Calculated properties

Q: What does LDA give for orthorhombic SnSi$_7$Ge$_8$ (Pmm2, #25)?
A: The theoretical largest energy gap near the Fermi level is 0.301 eV and the theoretical occupied-unoccupied gap is 0.301 eV.

Q: What does PBEsol give for tetragonal Nb$_8$Co (I4/mmm, #139) (remark: without LO-TO splitting)?
A: The top zone-centre optical mode is 230 1/cm.